ferroelectric orthorhombic (Pca2_1) Hf0.5Zr0.5O2(111) sandwiched between short-circuited Rh(111) electrodes, 6 cation planes thick, ordered alloy, fcc Rh strained to fit the film, abrupt single-domain model, polarization counted from cubic fluorite, with 1/2 O added for each outermost cation at its top interface, polarized away from the top interface by r2SCAN+rVV10 (remark: not checked against measurements) -> shift of the top interface's electron barrier from the stoichiometric interface's 0.60 eV